hydroxylated α-cristobalite SiO2(101) (single silanols, 4.9 OH/nm²), reaction O-H* + Al(OiPr)3 → O-Al(OiPr)2* + iPrOH (first ligand exchange), 1.63 nm² cell / transition-state theory on RPBE//r2SCAN+rVV10 (remark: r2SCAN+rVV10 missed its lab check on barriers) / base-10 log of the elementary-step rate constant, in s⁻¹, from the adsorbed initial state at 100 °C 10.9 / base-10 log of the elementary-step rate constant, in s⁻¹, from the adsorbed initial state at 200 °C 11.3 / base-10 log of the elementary-step rate constant, in s⁻¹, from the adsorbed initial state at 300 °C 11.5 / base-10 log of the elementary-step rate constant, in s⁻¹, from the adsorbed initial state at 400 °C 11.6